Ti2Pt3 in Cmcm, +2.4% uniaxial strain along [001] by MEAM (force field) => energy difference ΔE with respect to the unstrained lattice 6.692 meV atom⁻¹, tension-positive uniaxial stress 5.680 GPa
Pb5Si10C in P3m1 by MACE-MPA-0 (machine-learned potential) => mean atomic volume 24.8 A^3/atom
Au9CuAg2 in Cmmm by r²SCAN+rVV10 => density of states within about 0.4 eV of the Fermi energy 0.262 states/eV per atom
Au2CuSn in Fm-3m, at 4 GPa by optB88-vdW => mean atomic volume 17.8 A^3/atom
Hf2Al in I4/mmm by PBEsol => Debye temperature from elastic constants 254.9 K
C6H2F4O2 in P21/c, at 3 GPa by rVV10 => computed bandgap energy 2.63 eV
Hf4SnSe8Te2 in P3m1 by r²SCAN+rVV10 => mean atomic volume 26.6 A^3/atom
Pt3CuZn4 in Cmcm by r2SCAN => formation energy from the elements -0.51 eV atom⁻¹
Sn2Cr3Se8 in C2/m by PBEsol+DMFT => computed bandgap energy 0.00 eV
CaCe2O4 in Fd-3m by sX-LDA => highest spin magnetic moment among all atomic sites 0.971 μ_B
Y5Cu4Ga in P4/mmm, uniaxial strain ∥ [001]: +1.2% by r2SCAN => density of states within about 0.2 eV of the Fermi energy 0.585 states/eV per atom, tension-positive uniaxial stress 1.233 GPa
W10O29 in P2/m, +3.6% shear strain between [001] and [010] by r2SCAN (remark: doubtful: the cells may differ in a second way, such as a distortion that only some of them made, so their differences needn't come from the stated change) => energy difference ΔE with respect to the unstrained lattice 2.643 meV atom⁻¹
SrPbHgO2Cl2 in Cm by PBEsol => frequency of the lowest Γ-point optical mode (negative values denote imaginary frequencies) 58.40 cm-1, average ε∞ 4.504, long-wavelength index of refraction (isotropic average) 2.122
Sr2TaNbN2O4 in P4cc, at 5 GPa by SevenNet-0 (machine-learned potential) => mean atomic volume 13.1 A^3/atom
Ga4AsBi3 in P-43m by PBEsol => Poisson's ratio from the Hill-averaged bulk and shear moduli 0.289, polycrystalline P-wave velocity 3.331 km s⁻¹, vt (polycrystal) 1.815 km s⁻¹, Debye temperature from elastic constants 195.6 K
C10H12N2O8S2 in P-1, at 0.5 GPa by rVV10 (remark: without LO-TO splitting) => highest Γ-point phonon frequency 3183 cm-1
UCo2Ni2In in C2221 by SevenNet-0 (machine-learned potential) => formation energy from the elements -0.17 eV atom⁻¹
pyrite-type stannic oxide in Pa-3 by r2SCAN => computed minimum direct energy gap 1.649 eV [experiment: SnO2 (P42/mnm): band gap 3.54 eV]
Ba2BiSb3O8 in Cm by r²SCAN+D3(BJ) (remark: doubtful) => hole effective mass (harmonic mean over directions) 1.722 m₀
In2Al3P4Sb in Imm2, fixed In2Al3As4Sb cell by optB88-vdW => computed minimum direct energy gap 0.455 eV
Mn2AgSnSe4 in I-42m by PBEsol+DMFT => maximum long-time d-shell magnetic moment in the paramagnetic phase 4.392 μ_B, maximum equal-time d-shell moment 4.444 μ_B
Na2LiCa6N3Se3 in C2/m by PET-OMat-S (machine-learned potential) => mean atomic volume 20.2 A^3/atom
V4O5 in I4/m by r2SCAN => crystallographic density Dx 4.980 g/cm^3, average nearest-neighbor distance 2.043 Å, unit-cell edge length a 6.767 Å, c-axis length 4.133 Å, average nearest-neighbor distance at the 6-coordinate V site 2.093 Å
LaIr2Sn2 in I4/mmm, fixed LaIr2Ga2 cell by PBEsol => elastic stiffness constant C33 410.0 GPa, elastic stiffness constant C44 72.98 GPa, Poisson's ratio from the Hill-averaged bulk and shear moduli 0.386, polycrystalline P-wave velocity 5.036 km s⁻¹, vt (polycrystal) 2.167 km s⁻¹, Debye temperature from elastic constants 276.3 K